First-principles data

## monoclinic Fe2NiNa2O5 in #11
r2SCAN+U results
theoretical band gap E_g: 1.92 eV